zincblende BN, vacancy–magnesium complex (V_{N}–Mg_{B}), charge +1, spin 1/2, about C3v symmetry, nucleus: B with 4 N at 1.54 to 1.61 Å, 2.37 Å from the atom with the most spin, mean of 6 alike by DFT-HSE06 => quadrupole coupling eQVzz/h of ¹¹B 0.80 MHz, field-gradient asymmetry η 0.27, net spin on the atom (in its Voronoi cell) 0.007 electrons, net s spin on the atom (in its PAW sphere) 0.001 electrons, net p spin on the atom (in its PAW sphere) 0.005 electrons